DFT results

Formula  System  Functional  Remark  Energy of the oxygen vacancy filling reaction with half a molecule of F2 (defect charge 0 unfilled and +1 filled, Fermi level at the conduction band minimum, negative if favoured) [eV]
F on O's site in amorphous In-Zn oxide (In:Zn = 5:1)  at an O site originally bonded to In at 2.06 Å, In at 2.13 Å, In at 2.24 Å  HISS  a learned potential made the glass; not checked against measurements; one site in one model  -5.05